Computed values

Formula; Symmetry; Method; Result; measured
RuNi3Si8 (ruthenium nickel silicide); R-3m, rhombohedral; MACE-MPA-0 (machine-learned potential); lowest zone-center optical phonon frequency (negative if imaginary) 59.01 cm-1; -
BaCl2; P-3m1; PBE+D3(BJ); "lowest zone-center optical phonon frequency (negative if imaginary) 118.1 cm-1; average ε_∞ 2.761; direction-averaged n(0) 1.662; extraordinary minus ordinary refractive index -0.119"; BaCl2 (monoclinic): refractive index = 1.736 (at 589 nm)